When N1 Ta1 in P-6m2 (WC-type, [0001] tension under a constant hydrostatic pressure of 8 GPa, other stress components relaxed, stress and strain relative to the hydrostatic state) is calculated with r²SCAN (remark: past the first instability in r2SCAN), the Ta-N bond length (most elongated bond of this type) under a tensile strain of 32.5% is 2.510 Å, the Ta-N bond length (most elongated bond of this type) under a tensile strain of 35% is 2.536 Å and the Ta-N bond length (most elongated bond of this type) under a tensile strain of 37.5% is 2.559 Å.